DFT results

Cu3Al20Sb21 (P3) was studied in HSE06 hybrid DFT, where its calculated lowest direct bandgap equals 1.48 eV and its calculated band gap including spin-orbit coupling equals 1.20 eV.

Within r²SCAN+U, orthorhombic Ti3VO8 (C222) is found to have a calculated lowest direct bandgap of 1.33 eV.

rhombohedral Mn3MoO6 (R3) was studied in HSE06 hybrid DFT, where its calculated lowest direct bandgap equals 1.95 eV.

Within HSE06+D3, triclinic PtN2O7 (P-1) is found to have a calculated lowest direct bandgap of 3.41 eV and a mass density of 4.31 g/cm^3.

Within HSE06 hybrid DFT, CsFeMoO5 (P31) is found to have a calculated lowest direct bandgap of 4.37 eV.

Within HSE06 hybrid DFT, orthorhombic ScAl3C3 (Pbca) is found to have a calculated lowest direct bandgap of 0.78 eV.

orthorhombic LiGaAl2As2Se2 (Pmc21) was studied in HSE06 hybrid DFT, where its calculated lowest direct bandgap equals 2.09 eV.

CuBeAlWN4 (I-4) was studied in HSE06 hybrid DFT, where its calculated lowest direct bandgap equals 3.06 eV.

monoclinic Cd4GeTe2Se4 (Cc) was studied in HSE06+D3, where its calculated lowest direct bandgap equals 1.89 eV, its calculated band gap including spin-orbit coupling equals 1.69 eV, its mass density equals 6.02 g/cm^3 and its formation energy ΔEcp relative to the most competing phases equals -12 meV per atom.

Within HSE06 hybrid DFT, TiO2 (C2) is found to have a calculated lowest direct bandgap of 4.50 eV. Experiment gives TiO2 (anatase, I41/amd) a smallest direct gap of 3.5 eV.

Within r²SCAN+rVV10, monoclinic In2SbTe2 (Cm) is found to have a calculated lowest direct bandgap of 1.18 eV.

Within HSE06 hybrid DFT, tetragonal SrLa2Al2CrO9 (I4/mmm) is found to have a calculated lowest direct bandgap of 2.09 eV, a mass density of 6.26 g/cm^3 and a formation energy ΔEcp relative to the most competing phases of 28 meV per atom.

Within r²SCAN+rVV10, triclinic PmP2O6Br (P-1) (remark: 4f levels left out) is found to have a calculated lowest direct bandgap of 5.27 eV.

Within r²SCAN+rVV10, triclinic AgCuSF6 (P1) is found to have a calculated lowest direct bandgap of 1.11 eV.

MoOCl3 (P-421m) was studied in HSE06 hybrid DFT, where its calculated lowest direct bandgap equals 2.43 eV, its mass density equals 2.56 g/cm^3 and its formation energy ΔEcp relative to the most competing phases equals -35 meV per atom. Measurements on MoOCl3 (monoclinic, P21/c) find a density of 3.151 g/cm³ (single crystal, X-ray density, X-ray diffraction).

triclinic GaGeCO6 (P-1) was studied in r²SCAN+rVV10, where its calculated lowest direct bandgap equals 3.19 eV.